With r²SCAN+rVV10, we obtain for Ba3AgO [C2/m] a second-order elastic constant C11 of 33.8 GPa, a second-order elastic constant C12 of 11.5 GPa, a second-order elastic constant C13 of 15.5 GPa, a second-order elastic constant C22 of 36.4 GPa, a second-order elastic constant C23 of 14.1 GPa and a second-order elastic constant C33 of 19.2 GPa.
With DFT (r2SCAN), we obtain for Pd8GeBi2 [C2/m] a formation energy of -0.3 eV per atom.
With DFT (r2SCAN), we obtain for recoil-free γ-ray resonance absorption by antimony-121 in Hf₄SbAs₂P [P6̄m2, hexagonal] a Sb isomer shift relative to InSb of 1.71 mm/s, a Sb quadrupole interaction eQV_zz of 0.35 mm/s, a principal EFG component V_zz at the Sb site of -0.79 ×10²¹ V/m² and an asymmetry parameter η of the Sb EFG tensor of 0.00.
Calculations on MgHgS2 [Cm] with r²SCAN shifted to the HSE06 gap yield an index of refraction at 589 nm for light polarized 48° from the c-axis of 2.57, a principal refractive index at 589 nm (38° from a) of 2.58 and an index of refraction along b at a wavelength of 589 nm of 2.72.
With hybrid DFT (HSE06), we obtain for Ca₃Li₂N₆ [Pmma, orthorhombic] a max abs(m) in N atomic spheres of 0.27 Bohr magnetons.
With DFT (r2SCAN), we obtain for VCs₂OF₅ [I4mm, tetragonal] an electron DOS mass m_de of 15 m_0, an effective DOS N_c (T = 300 K) of 1.5e+21 cm^-3, a spacing of the two lowest CBs of 0.79 eV, a hole effective mass of 20 m_0, a hole density-of-states effective mass of 41 m_0 and an effective density of states in the valence band at 300 K of 6.6e+21 cm^-3.
With r²SCAN+rVV10, we obtain for NpSb2O6 [C2/m] a minimum neptunium–oxygen bond distance d_min of 1.79 Å and a minimum antimony–oxygen bond distance d_min of 1.96 Å.
Calculations on Rh₂Ca₂As [C2/c, monoclinic] with DFT (r2SCAN) yield a D(E_F) of 0.19 per eV per atom.